DFT results

When LuY2Fe3Co6 (R-3m) is calculated with r²SCAN (remark: doubtful: the cell and its end members may not have kept one structure), the E_mix (ref. LuY2Fe9 and LuY2Co9, both R-3m) is -62.98 meV atom⁻¹.